Calculated properties

AcS2 (No. 14) | r2SCAN+rVV10 | ⟨q_Bader⟩(Ac): 2.07 e | ⟨q_Bader⟩(S): -1.03 e
NpNi (No. 227) | DFT-r2SCAN | ⟨q_Bader⟩(Np): 0.48 e | ⟨q_Bader⟩(Ni): -0.48 e
ScMgSn3 (Pbcm) | DFT-r2SCAN | ⟨q_Bader⟩(Sc): 1.42 e | ⟨q_Bader⟩(Mg): 1.49 e | ⟨q_Bader⟩(Sn): -0.97 e
GdGaO3 (R-3c) | DFT-r2SCAN | ⟨q_Bader⟩(Gd): 2.16 e | ⟨q_Bader⟩(Ga): 2.01 e | ⟨q_Bader⟩(O): -1.39 e
VCoNi2 (No. 123) | DFT-r2SCAN | ⟨q_Bader⟩(V): 1.13 e | ⟨q_Bader⟩(Co): -0.30 e | ⟨q_Bader⟩(Ni): -0.41 e
Co(PF6)2 (P-1) | r2SCAN+U+rVV10 | ⟨q_Bader⟩(Co): 1.62 e | ⟨q_Bader⟩(P): 3.99 e | ⟨q_Bader⟩(F): -0.80 e
Ba3Ga2HfO8 (No. 164) | DFT-r2SCAN | ⟨q_Bader⟩(Ba): 1.58 e | ⟨q_Bader⟩(Ga): 1.87 e | ⟨q_Bader⟩(Hf): 2.69 e | ⟨q_Bader⟩(O): -1.40 e
La2YAg2 (No. 11) | DFT-r2SCAN | ⟨q_Bader⟩(La): 0.64 e | ⟨q_Bader⟩(Y): 1.38 e | ⟨q_Bader⟩(Ag): -1.33 e
alpha-germanium selenide | r2SCAN+rVV10 | ⟨q_Bader⟩(Ge): 0.68 e | ⟨q_Bader⟩(Se): -0.68 e
Rb3CmO4 (No. 13) | DFT-r2SCAN | ⟨q_Bader⟩(Rb): 0.83 e | mean net atomic charge of curium from Bader analysis: 2.28 e | ⟨q_Bader⟩(O): -1.19 e
Cd2GeCl6 (No. 162) | r2SCAN+rVV10 | ⟨q_Bader⟩(Cd): 1.21 e | ⟨q_Bader⟩(Ge): 1.17 e | ⟨q_Bader⟩(Cl): -0.60 e
SrSi7N10 (No. 7) | DFT-r2SCAN | ⟨q_Bader⟩(Sr): 1.65 e | ⟨q_Bader⟩(Si): 3.20 e | ⟨q_Bader⟩(N): -2.41 e
Ti5VC3 (No. 65) | DFT-r2SCAN | ⟨q_Bader⟩(Ti): 1.26 e | ⟨q_Bader⟩(V): 0.75 e | ⟨q_Bader⟩(C): -2.35 e
Pd2N2F3 (C2/m) | r2SCAN+rVV10 | ⟨q_Bader⟩(Pd): 1.02 e | ⟨q_Bader⟩(N): -0.06 e | ⟨q_Bader⟩(F): -0.64 e
CaAg6Ge2 (P4/mmm) | DFT-r2SCAN | ⟨q_Bader⟩(Ca): 1.44 e | ⟨q_Bader⟩(Ag): -0.09 e | ⟨q_Bader⟩(Ge): -0.45 e
Cd2P2Se6 (cadmium phosphorus triselenide) (No. 148) | r2SCAN+rVV10 | ⟨q_Bader⟩(Cd): 0.86 e | ⟨q_Bader⟩(P): 0.42 e | ⟨q_Bader⟩(Se): -0.43 e
Pd2PtIn (No. 59) | DFT-r2SCAN | ⟨q_Bader⟩(Pd): -0.19 e | ⟨q_Bader⟩(Pt): -0.54 e | ⟨q_Bader⟩(In): 0.93 e
Cs2WO4 (C2/m) | DFT-r2SCAN | ⟨q_Bader⟩(Cs): 0.89 e | ⟨q_Bader⟩(W): 2.87 e | ⟨q_Bader⟩(O): -1.16 e
SrSc4Au5 (No. 123) | DFT-r2SCAN | ⟨q_Bader⟩(Sr): 1.31 e | ⟨q_Bader⟩(Sc): 1.66 e | ⟨q_Bader⟩(Au): -1.59 e
V2W5Cr (No. 55) | DFT-r2SCAN | ⟨q_Bader⟩(V): 0.82 e | ⟨q_Bader⟩(W): -0.35 e | ⟨q_Bader⟩(Cr): 0.12 e
Sr2Au3In2 (Cmcm) | DFT-r2SCAN | ⟨q_Bader⟩(Sr): 1.43 e | ⟨q_Bader⟩(Au): -1.11 e | ⟨q_Bader⟩(In): 0.24 e
TaNb2W5 (No. 139) | DFT-r2SCAN | ⟨q_Bader⟩(Ta): 0.74 e | ⟨q_Bader⟩(Nb): 0.71 e | ⟨q_Bader⟩(W): -0.43 e
ZrTiNb2 (P4mm) | DFT-r2SCAN | ⟨q_Bader⟩(Zr): 0.54 e | ⟨q_Bader⟩(Ti): 0.46 e | ⟨q_Bader⟩(Nb): -0.50 e
alpha-sodium ferrite | r2SCAN+U | ⟨q_Bader⟩(Na): 0.86 e | ⟨q_Bader⟩(Fe): 1.88 e | ⟨q_Bader⟩(O): -1.37 e